Simulation summary

* Ni₅GaAs₂ (space group Immm): r²SCAN states at the Fermi level per eV per atom of its element (Ni 3d) 0.78, states at the Fermi level per eV per atom of its element (Ga 4s) 0.080, states at the Fermi level per eV per atom of its element (Ga 4p) 0.23, states at the Fermi level per eV per atom of its element (As 4s) 0.063, states at the Fermi level per eV per atom of its element (As 4p) 0.43
* Ni₃Zn (space group Pmmn): r²SCAN unscreened plasma energy of free electrons 5.22 eV, least unscreened plasma energy over polarisations 4.70 eV, lowest plasmon 13.14 eV, plasmonic quality −ε1/ε2 at 633 nm 0.65, sunlight absorbed by an opaque piece 31 %, daylight through a 10 nm film 25 %
* AgAu (space group I4₁/amd): r²SCAN shear modulus 29.2 GPa, Young's modulus 81.4 GPa, Poisson ratio 0.39, density 14.5 g/cm³, hydrostatic bulk modulus 127 GPa, universal anisotropy index 0.97
* pseudowollastonite-type SrGeO3 (space group C2/c): r²SCAN electron density of states mass 0.45 m_e, effective density of conduction states at 300 K 7.6e+18 per cm³, distance to the next conduction band 1.26 eV, hole mass 4.4 m_e, hole density of states mass 6.3 m_e, effective density of valence states at 300 K 3.9e+20 per cm³
* Ba₄RhAgZn₂ (space group P-6m2): r²SCAN+rVV10 bulk modulus 18 GPa
* C₁₃H₁₃BrO₃ (space group Cc): r²SCAN+rVV10 electrons per atom (filled shells, C 2p) 2.8, band centre from the valence band top (filled shells, C 2p) -4.88 eV, electrons per atom (filled shells, H 1s) 0.7, band centre from the valence band top (filled shells, H 1s) -5.56 eV, electrons per atom (filled shells, O 2p) 4.4, band centre from the valence band top (filled shells, O 2p) -3.87 eV
* SrMg₉Al₃ (space group C2/m): r²SCAN states at the Fermi level per eV per atom of its element (Sr 4d) 0.65, states at the Fermi level per eV per atom of its element (Al 3p) 0.36
* TbMgSn (space group I4/mmm): r²SCAN interband ε2 (0.5 eV) 30, interband ε2 (0.75 eV) 26, interband ε2 (1 eV) 23, interband ε2 (1.25 eV) 19, interband ε2 (1.5 eV) 17, interband ε2 (2 eV) 16